Relaxed structures from a DFT study of one CO2 molecule in amorphous GeSe2

They can include metastable forms, forms that only their symmetry keeps from distorting, and reference structures, such as a clean host or a free molecule. Many lattices were held, and may come from another functional. Learned potentials proposed many of the starting structures, and made any amorphous part.

A cell of the film with one added CO2 (1 C, 34 Ge, 2 O and 68 Se atoms), relaxed in r2SCAN+rVV10:
105
Lattice="14.7423 -0.069 0.022 -0.0664 14.4732 -0.4924 0.0221 -0.4959 14.7514" pbc="T T T"
Se 14.681 9.94 -0.29
Se 4.864 13.554 -0.069
C 11.445 9.62 0.023
Se 5.575 2.89 0.185
Se 2.627 5.605 0.317
Se 6.31 6.313 0.642
Se 10.64 1.751 0.717
Se 3.704 9.724 0.715
O 11.574 8.721 0.76
Ge 6.845 12.651 0.828
Se 2.289 1.739 1.078
Se 10.164 5.792 1.203
Ge 1.527 10.414 1.416
Ge 4.578 1.172 1.512
Ge 4.299 6.159 1.91
Ge 10.318 3.63 2.152
Ge 7.994 5.651 2.201
Se 1.947 12.64 2.2
Se 6.303 10.822 2.261
Se 8.298 13.858 2.273
Ge 3.483 8.356 2.654
Se 13.07 11.476 2.68
Se 1.149 8.697 3.03
Se 8.115 3.458 3.086
Se 9.88 10.356 3.24
Se 13.925 0.769 3.432
Ge 14.662 13.063 3.368
Ge 8.042 11.813 3.489
Se 12.237 3.683 3.557
Se 7.914 7.415 3.74
Se 5.173 1.28 3.75
Se 4.682 4.782 3.778
Se 11.799 7.619 4.349
Ge 11.424 11.724 4.368
Ge 2.964 0.525 4.548
Se 4.723 8.865 4.63
Se 10.73 14.001 4.687
Ge 11.84 5.393 5.153
Ge 4.823 6.584 5.345
Ge 14.664 1.098 5.702
Se 1.845 2.489 5.733
Se 0.209 13.308 5.69
Se 7.448 11.94 5.763
Ge 8.437 6.658 5.906
Se 3.865 13.736 5.928
Ge 8.892 13.744 6.223
Se 13.919 5.426 6.295
Se 7.636 1.259 6.37
Se 9.909 4.848 6.423
Ge 11.247 8.684 6.425
Se 12.104 10.899 6.494
Se 2.879 6.125 6.576
Se 8.943 8.749 6.868
Se 6.435 5.984 6.981
Se 12.952 1.727 7.236
Ge 5.562 0.537 7.495
Ge 13.727 3.822 7.999
Se 12.38 8.042 8.426
Se 9.878 13.447 8.385
Se 4.499 2.53 8.456
Ge 3.279 7.412 8.515
Se 1.117 8.327 8.571
Se 5.034 9.039 8.582
Se 6.108 13.483 8.667
Se 1.247 3.754 8.75
Se 2.601 11.973 9.16
Se 8.356 2.44 9.31
Se 8.958 6.187 9.689
Ge 11.331 6.305 9.662
Se 12.169 4.105 9.754
Ge 8.143 0.136 9.873
Se 3.83 5.972 10.326
Ge 4.018 10.41 10.252
Se 8.899 9.944 10.61
Se 0.234 0.045 10.748
Ge 1.683 5.071 10.719
Ge 4.402 2.308 10.822
Ge 0.932 8.629 10.898
Se 14.025 10.272 11.021
Ge 2.186 13.484 10.956
Ge 9.392 7.78 11.423
Se 5.592 11.75 11.419
Ge 7.989 2.615 11.627
Se 11.678 0.969 11.77
Se 5.926 3.785 11.908
Se 0.202 6.538 11.877
Se 11.649 7.229 11.852
Se 4.241 0.274 12.04
Se 2.338 3.022 12.03
Se 2.957 9.178 11.982
Se 8.033 0.317 12.251
Ge 7.24 10.318 12.268
Ge 13.723 0.317 12.782
Se 9.391 4.006 12.907
Se 6.266 8.269 12.916
Ge -0.035 11.399 13
Se 2.021 12.569 13.123
Ge 11.105 2.497 13.491
Se 8.37 7.405 13.507
Se 13.053 12.903 13.634
Se 13.054 3.852 13.72
Se 8.422 11.549 13.886
O 11.341 10.012 14.025
Se 14.346 2.023 14.403
Ge 3.331 2.922 14.476

A cell of the film with one added CO2 (1 C, 34 Ge, 2 O and 68 Se atoms), relaxed in r2SCAN+rVV10:
105
Lattice="14.7423 -0.069 0.022 -0.0664 14.4732 -0.4924 0.0221 -0.4959 14.7514" pbc="T T T"
Se 14.605 9.93 -0.231
Se 4.906 13.575 -0.067
Se 5.618 2.91 0.166
Se 2.713 5.657 0.21
Se 10.62 1.773 0.741
Se 6.306 6.371 0.669
Se 3.67 9.727 0.715
Ge 6.891 12.65 0.813
Se 2.329 1.777 1.078
Se 10.167 5.83 1.188
Ge 1.503 10.445 1.419
Ge 4.621 1.201 1.509
O 13.964 6.27 1.591
Ge 4.282 6.192 1.917
Se 1.93 12.686 2.142
Ge 10.308 3.67 2.154
Ge 8 5.705 2.208
Se 6.343 10.802 2.219
Se 8.347 13.832 2.272
C 14.695 5.786 2.365
Ge 3.474 8.394 2.68
Se 13.061 11.51 2.666
Se 8.108 3.508 3.083
O 0.68 5.365 3.118
Se 1.179 8.847 3.16
Se 9.921 10.324 3.251
Se 13.936 0.8 3.446
Ge 14.664 13.086 3.354
Ge 8.077 11.777 3.471
Se 12.2 3.667 3.595
Se 5.201 1.306 3.751
Se 4.668 4.795 3.769
Se 7.955 7.444 3.772
Se 11.829 7.603 4.383
Ge 11.444 11.714 4.383
Ge 2.976 0.556 4.526
Se 4.774 8.877 4.624
Se 10.734 13.983 4.709
Ge 11.828 5.381 5.196
Ge 4.82 6.595 5.338
Ge 14.686 1.103 5.717
Se 1.858 2.503 5.745
Se 7.448 11.91 5.737
Se 0.236 13.306 5.673
Ge 8.434 6.658 5.935
Se 3.866 13.731 5.893
Ge 8.883 13.714 6.224
Se 13.904 5.398 6.338
Se 7.638 1.234 6.368
Se 9.893 4.84 6.455
Se 2.853 6.174 6.548
Ge 11.264 8.673 6.455
Se 12.136 10.883 6.505
Se 8.957 8.748 6.894
Se 6.418 5.985 6.985
Se 12.973 1.694 7.268
Ge 5.554 0.519 7.481
Ge 13.715 3.797 8.038
Se 4.475 2.502 8.445
Se 9.854 13.415 8.394
Ge 3.266 7.429 8.504
Se 12.381 8.029 8.463
Se 1.102 8.339 8.575
Se 5.021 9.056 8.582
Se 6.088 13.465 8.656
Se 1.248 3.758 8.755
Se 2.582 11.974 9.176
Se 8.344 2.42 9.3
Se 8.957 6.171 9.697
Ge 11.33 6.291 9.702
Se 12.156 4.082 9.79
Ge 8.12 0.118 9.87
Se 3.828 5.979 10.306
Ge 4.007 10.415 10.261
Se 8.884 9.932 10.588
Ge 1.685 5.075 10.719
Se 0.207 0.018 10.773
Ge 4.391 2.294 10.812
Ge 0.923 8.624 10.905
Se 14.023 10.273 11.046
Ge 2.166 13.47 10.981
Ge 9.375 7.774 11.424
Se 5.585 11.755 11.425
Ge 7.972 2.609 11.615
Se 11.635 0.902 11.802
Se 5.913 3.789 11.88
Se 0.201 6.533 11.887
Se 11.628 7.234 11.885
Se 2.335 3.022 12.025
Se 2.95 9.172 11.987
Se 4.222 0.269 12.05
Se 7.999 0.312 12.246
Ge 7.236 10.316 12.255
Ge 13.692 0.279 12.805
Se 9.379 3.993 12.898
Se 6.247 8.277 12.908
Ge 14.707 11.302 13.062
Se 2.016 12.559 13.155
Ge 11.083 2.475 13.488
Se 8.346 7.407 13.502
Se 13.041 3.816 13.674
Se 13.055 12.874 13.687
Se 8.455 11.541 13.853
Se 14.328 2.002 14.402
Ge 3.373 2.936 14.451

A cell of the film with one added CO2 (1 C, 34 Ge, 2 O and 68 Se atoms), relaxed in r2SCAN+rVV10:
105
Lattice="14.7423 -0.069 0.022 -0.0664 14.4732 -0.4924 0.0221 -0.4959 14.7514" pbc="T T T"
Se 14.686 9.959 -0.302
Se 4.942 13.56 -0.109
Se 5.578 2.908 0.202
Se 2.567 5.572 0.378
O 11.358 8.924 0.363
Se 10.597 1.772 0.719
Se 6.249 6.349 0.681
C 12.195 8.202 0.744
Se 3.698 9.701 0.733
Ge 6.892 12.618 0.822
Se 2.309 1.699 1.079
O 13.031 7.475 1.121
Se 10.068 5.795 1.177
Ge 1.526 10.422 1.414
Ge 4.608 1.154 1.506
Ge 4.242 6.157 1.952
Ge 10.281 3.651 2.155
Ge 7.926 5.663 2.231
Se 1.941 12.659 2.16
Se 6.307 10.816 2.272
Se 8.349 13.821 2.264
Se 13.04 11.514 2.64
Ge 3.452 8.365 2.692
Se 8.088 3.47 3.11
Se 1.132 8.759 3.077
Se 9.896 10.327 3.271
Ge 14.658 13.072 3.342
Se 13.929 0.787 3.428
Se 12.224 3.71 3.524
Ge 8.059 11.789 3.497
Se 5.194 1.252 3.746
Se 4.689 4.777 3.807
Se 7.93 7.431 3.768
Se 11.837 7.625 4.377
Ge 11.433 11.719 4.372
Ge 2.972 0.529 4.543
Se 4.729 8.863 4.648
Se 10.736 13.993 4.697
Ge 11.847 5.39 5.155
Ge 4.835 6.583 5.368
Ge 14.675 1.098 5.697
Se 1.853 2.493 5.734
Se 0.223 13.303 5.663
Se 7.447 11.938 5.766
Ge 8.449 6.661 5.928
Se 3.863 13.744 5.933
Ge 8.896 13.737 6.228
Se 13.928 5.407 6.293
Se 7.643 1.253 6.365
Se 9.92 4.844 6.427
Ge 11.266 8.69 6.445
Se 12.146 10.896 6.49
Se 2.891 6.12 6.594
Se 8.962 8.754 6.885
Se 6.448 5.986 7.003
Se 12.966 1.715 7.241
Ge 5.566 0.542 7.495
Ge 13.735 3.812 8.005
Se 12.406 8.036 8.436
Se 9.889 13.447 8.39
Se 4.506 2.538 8.457
Ge 3.284 7.42 8.525
Se 1.125 8.339 8.569
Se 5.039 9.046 8.585
Se 6.115 13.481 8.66
Se 1.255 3.754 8.756
Se 2.608 11.988 9.154
Se 8.354 2.435 9.299
Se 8.981 6.163 9.666
Ge 11.351 6.307 9.679
Se 12.191 4.105 9.768
Ge 8.148 0.132 9.873
Ge 4.023 10.426 10.249
Se 3.826 5.982 10.341
Se 8.875 9.911 10.593
Ge 1.679 5.075 10.726
Se 0.227 0.039 10.756
Ge 4.408 2.325 10.824
Ge 0.934 8.639 10.895
Se 14.034 10.29 11.019
Ge 2.194 13.497 10.951
Ge 9.365 7.749 11.416
Se 5.606 11.757 11.413
Ge 7.994 2.618 11.615
Se 11.675 0.951 11.786
Se 5.938 3.796 11.909
Se 0.197 6.552 11.877
Se 11.628 7.239 11.869
Se 4.251 0.285 12.03
Se 2.346 3.033 12.042
Se 2.959 9.195 11.979
Se 8.037 0.322 12.249
Ge 7.222 10.284 12.256
Ge 13.722 0.314 12.794
Se 6.209 8.231 12.837
Se 9.414 4.016 12.863
Ge -0.009 11.415 12.995
Se 2.047 12.581 13.118
Ge 11.103 2.499 13.488
Se 8.293 7.353 13.468
Se 13.056 3.844 13.728
Se 13.083 12.903 13.667
Se 8.454 11.453 13.883
Se 14.34 2.014 14.422
Ge 3.327 2.914 14.502

A cell of the film with one added CO2 (1 C, 34 Ge, 2 O and 68 Se atoms), relaxed in r2SCAN+rVV10:
105
Lattice="14.7423 -0.069 0.022 -0.0664 14.4732 -0.4924 0.0221 -0.4959 14.7514" pbc="T T T"
Se 14.601 9.953 -0.286
Se 4.928 13.558 -0.077
Se 5.63 2.907 0.171
Se 2.685 5.61 0.275
Se 10.575 1.769 0.732
Se 6.305 6.383 0.662
Se 3.675 9.723 0.708
Ge 6.903 12.628 0.814
Se 2.355 1.72 1.052
Se 10.153 5.819 1.225
Ge 1.495 10.441 1.372
Ge 4.646 1.18 1.502
Ge 4.298 6.185 1.925
Se 1.929 12.669 2.126
Ge 10.249 3.646 2.171
Ge 7.976 5.72 2.227
Se 6.339 10.795 2.233
Se 8.356 13.818 2.268
O 0.384 4.008 2.5
Se 13.049 11.517 2.638
Ge 3.42 8.373 2.658
Se 1.095 8.779 3.023
Se 8.045 3.519 3.087
C 0.918 4.84 3.118
Se 9.92 10.314 3.261
Ge 14.664 13.074 3.339
Se 13.943 0.79 3.44
Ge 8.076 11.771 3.479
Se 5.209 1.295 3.748
Se 12.095 3.589 3.653
O 1.444 5.688 3.729
Se 4.755 4.801 3.779
Se 7.913 7.475 3.775
Se 11.801 7.566 4.377
Ge 11.45 11.709 4.372
Ge 2.986 0.54 4.519
Se 4.665 8.881 4.632
Se 10.742 13.978 4.706
Ge 11.775 5.348 5.206
Ge 4.803 6.604 5.352
Ge 14.692 1.087 5.71
Se 1.864 2.497 5.735
Se 7.445 11.923 5.743
Se 0.249 13.29 5.659
Ge 8.422 6.71 5.943
Se 3.871 13.745 5.907
Ge 8.894 13.719 6.224
Se 13.873 5.368 6.32
Se 7.653 1.244 6.371
Ge 11.285 8.669 6.445
Se 9.838 4.865 6.479
Se 12.189 10.867 6.475
Se 2.888 6.104 6.612
Se 8.985 8.786 6.901
Se 6.412 6.053 7.006
Se 12.997 1.664 7.289
Ge 5.57 0.531 7.485
Ge 13.717 3.783 8.043
Se 12.414 8.022 8.445
Se 9.874 13.423 8.391
Se 4.495 2.52 8.451
Ge 3.301 7.404 8.535
Se 1.139 8.32 8.568
Se 5.049 9.039 8.602
Se 6.106 13.474 8.659
Se 1.249 3.764 8.771
Se 2.604 11.981 9.158
Se 8.366 2.425 9.307
Se 8.972 6.189 9.693
Ge 11.346 6.306 9.696
Se 12.156 4.089 9.789
Ge 8.141 0.122 9.875
Ge 4.02 10.421 10.256
Se 3.836 5.975 10.36
Se 8.895 9.941 10.585
Se 0.219 0.039 10.744
Ge 1.688 5.075 10.738
Ge 4.414 2.305 10.816
Ge 0.935 8.631 10.891
Se 14.037 10.283 10.99
Ge 2.175 13.485 10.956
Ge 9.387 7.785 11.424
Se 5.596 11.761 11.423
Ge 8.001 2.612 11.624
Se 11.654 0.966 11.784
Se 5.94 3.791 11.891
Se 0.2 6.545 11.883
Se 11.643 7.25 11.879
Se 4.238 0.272 12.038
Se 2.351 3.018 12.034
Se 2.951 9.193 11.986
Ge 7.246 10.317 12.25
Se 8.024 0.314 12.253
Ge 13.699 0.299 12.777
Se 9.403 4.017 12.895
Se 6.255 8.276 12.893
Ge 14.699 11.321 13.008
Se 2.004 12.583 13.13
Ge 11.098 2.499 13.508
Se 8.354 7.413 13.5
Se 13.031 12.875 13.618
Se 13.073 3.816 13.763
Se 8.47 11.52 13.859
Se 14.331 1.958 14.43
Ge 3.381 2.914 14.458

A cell of the film with one added CO2 (1 C, 34 Ge, 2 O and 68 Se atoms), relaxed in r2SCAN+rVV10:
105
Lattice="14.7423 -0.069 0.022 -0.0664 14.4732 -0.4924 0.0221 -0.4959 14.7514" pbc="T T T"
Se 14.607 9.996 -0.237
Se 4.937 13.602 -0.065
Se 5.622 2.949 0.218
Se 2.679 5.65 0.313
Se 6.3 6.427 0.691
Se 3.677 9.764 0.748
Se 10.595 1.821 0.77
Ge 6.905 12.671 0.839
Se 2.348 1.754 1.087
Se 10.157 5.874 1.251
Ge 1.502 10.487 1.419
Ge 4.639 1.209 1.535
Ge 4.297 6.224 1.962
Ge 10.259 3.702 2.2
Se 1.93 12.719 2.171
Ge 7.978 5.769 2.25
Se 6.335 10.845 2.266
Se 8.354 13.867 2.294
O 0.38 4.063 2.546
Ge 3.423 8.412 2.696
Se 13.053 11.555 2.684
Se 8.053 3.568 3.112
Se 1.098 8.822 3.065
C 0.931 4.889 3.158
Se 9.914 10.364 3.296
Ge 14.661 13.121 3.379
Se 13.935 0.835 3.47
Ge 8.072 11.824 3.51
Se 12.104 3.651 3.683
Se 5.203 1.311 3.782
Se 4.761 4.838 3.813
O 1.472 5.731 3.765
Se 7.918 7.518 3.806
Se 11.799 7.622 4.415
Ge 11.445 11.756 4.41
Ge 2.974 0.584 4.564
Se 4.676 8.916 4.666
Se 10.736 14.026 4.737
Ge 11.781 5.403 5.243
Ge 4.802 6.639 5.387
Ge 14.68 1.14 5.739
Se 0.242 13.347 5.699
Se 1.85 2.551 5.769
Se 7.437 11.976 5.773
Ge 8.419 6.748 5.973
Se 3.855 13.805 5.966
Ge 8.889 13.768 6.259
Se 7.65 1.295 6.404
Se 13.875 5.428 6.361
Se 9.842 4.91 6.513
Ge 11.273 8.719 6.483
Se 12.167 10.919 6.52
Se 2.883 6.15 6.646
Se 8.971 8.827 6.932
Se 6.413 6.083 7.038
Se 12.979 1.724 7.308
Ge 5.568 0.591 7.525
Ge 13.716 3.831 8.074
Se 9.875 13.472 8.423
Se 4.516 2.589 8.49
Se 12.399 8.071 8.484
Ge 3.296 7.443 8.574
Se 1.133 8.357 8.608
Se 5.044 9.076 8.638
Se 6.111 13.527 8.69
Se 1.247 3.8 8.803
Se 2.6 12.016 9.195
Se 8.371 2.478 9.346
Se 8.966 6.225 9.726
Ge 11.34 6.345 9.729
Se 12.161 4.134 9.827
Ge 8.145 0.175 9.908
Ge 4.016 10.456 10.292
Se 3.83 6.013 10.397
Se 8.892 9.976 10.611
Se 0.215 0.071 10.783
Ge 1.681 5.111 10.774
Ge 4.41 2.355 10.852
Ge 0.931 8.667 10.931
Se 14.034 10.32 11.037
Ge 2.176 13.523 10.99
Se 5.597 11.802 11.445
Ge 9.381 7.821 11.457
Ge 8 2.659 11.662
Se 11.66 1.006 11.826
Se 5.938 3.834 11.936
Se 0.195 6.582 11.921
Se 11.636 7.288 11.914
Se 2.951 9.226 12.024
Se 4.239 0.315 12.064
Se 2.346 3.056 12.071
Se 8.025 0.36 12.286
Ge 7.244 10.358 12.275
Ge 13.706 0.341 12.82
Se 9.406 4.06 12.931
Se 6.249 8.32 12.921
Ge 14.705 11.361 13.051
Se 2.013 12.617 13.164
Ge 11.106 2.546 13.542
Se 8.346 7.456 13.532
Se 13.045 12.921 13.669
Se 13.08 3.865 13.787
Se 8.473 11.555 13.886
Se 14.341 2.012 14.464
Ge 3.374 2.953 14.5

A cell of the film with one added CO2 (1 C, 34 Ge, 2 O and 68 Se atoms), relaxed in r2SCAN+rVV10:
105
Lattice="14.7423 -0.069 0.022 -0.0664 14.4732 -0.4924 0.0221 -0.4959 14.7514" pbc="T T T"
Se 4.932 13.578 -0.042
Se 5.577 2.937 0.218
Se 2.543 5.588 0.323
Se 10.47 1.799 0.552
Se 6.203 6.413 0.633
Se 3.772 9.82 0.651
Ge 6.878 12.601 0.87
Se 2.316 1.72 1.087
Se 10.042 5.874 1.138
Ge 1.576 10.615 1.177
Ge 4.611 1.196 1.548
Ge 4.194 6.214 1.902
Ge 10.175 3.673 2.01
Se 1.96 12.799 2.092
Ge 7.89 5.741 2.173
Se 6.318 10.784 2.31
Se 8.359 13.781 2.303
Ge 3.356 8.431 2.559
Se 13.068 11.559 2.572
Se 1.024 8.895 2.686
Se 7.999 3.524 2.997
Se 9.957 10.276 3.242
Ge -0.052 13.141 3.331
Se 12.054 3.554 3.436
Ge 8.109 11.725 3.509
Se 13.934 0.797 3.611
Se 7.815 7.499 3.725
Se 5.189 1.319 3.79
Se 4.602 4.837 3.768
O 1.178 6.335 4.235
Se 11.849 7.423 4.285
Ge 11.503 11.657 4.351
Ge 3.003 0.492 4.595
Se 4.399 8.87 4.678
Se 10.781 13.915 4.745
C 0.799 7.136 5.005
Ge 11.752 5.204 5.107
Ge 4.755 6.608 5.359
O 0.415 7.954 5.744
Se 0.315 13.146 5.675
Se 7.491 11.854 5.778
Ge 14.729 0.962 5.88
Se 1.894 2.383 5.886
Ge 8.455 6.726 5.862
Se 3.937 13.659 5.925
Se 13.849 4.812 6.166
Ge 11.414 8.56 6.35
Ge 8.926 13.658 6.253
Se 7.67 1.173 6.377
Se 9.789 4.806 6.358
Se 12.348 10.742 6.387
Se 3.063 5.88 6.832
Se 9.135 8.76 6.841
Se 6.453 6.115 6.951
Ge 5.598 0.477 7.523
Se 13.102 1.361 7.585
Ge 13.643 3.589 8.159
Se 12.662 7.695 8.189
Se 9.901 13.384 8.421
Se 4.485 2.463 8.472
Se 1.25 8.329 8.615
Ge 3.375 7.34 8.661
Se 5.111 8.982 8.678
Se 6.136 13.423 8.697
Se 1.206 3.776 8.842
Se 2.655 11.978 9.143
Se 8.347 2.375 9.281
Se 8.988 6.224 9.547
Ge 11.361 6.309 9.607
Se 12.052 4.054 9.823
Ge 8.166 0.083 9.899
Ge 4.037 10.412 10.274
Se 3.801 5.957 10.539
Se 8.817 9.967 10.559
Se 0.305 0.081 10.664
Ge 4.44 2.317 10.841
Ge 1.634 5.065 10.829
Ge 0.96 8.639 10.916
Se 14.063 10.297 10.861
Ge 2.237 13.512 10.919
Ge 9.344 7.791 11.313
Se 5.572 11.765 11.479
Se 11.729 1.02 11.638
Ge 8.026 2.602 11.598
Se 11.612 7.329 11.762
Se 5.983 3.788 11.911
Se 0.151 6.584 11.921
Se 2.946 9.249 12.036
Se 4.285 0.285 12.056
Se 2.357 2.989 12.074
Se 8.091 0.316 12.275
Ge 7.206 10.293 12.273
Ge 13.74 0.321 12.672
Se 9.5 4.073 12.702
Se 6.198 8.227 12.8
Ge 14.676 11.374 12.867
Se 1.964 12.648 13.091
Ge 11.135 2.526 13.373
Se 8.285 7.31 13.359
Se 12.983 12.898 13.456
Se 13.106 3.824 13.722
Se 8.436 11.442 13.917
Se 14.657 9.546 14.349
Se 14.329 1.944 14.389
Ge 3.327 2.926 14.502
